Calculated properties

r²SCAN predicts that Ga3As2P in I-4m2 has an a of 3.958 angstrom, a unit cell dimension c of 16.76 angstrom, a calculated density of 4.933 g/cc, a mean nearest-neighbour distance of 2.413 angstrom and a shortest interatomic distance of 2.386 angstrom.